Calculated properties

ordered Ge0.75Si0.25 (Pmma, no. 51) (-1.5% biaxial strain in the (010) plane) was studied in r²SCAN, where its unit-cell edge length a equals 3.910 Å, its length of lattice vector b equals 3.997 Å, its c-axis lattice parameter equals 11.02 Å, its mass per unit volume equals 4.743 g/cm³, its mean nearest-neighbor separation equals 2.395 Å and its minimum distance from Si to its nearest neighbors equals 2.382 Å.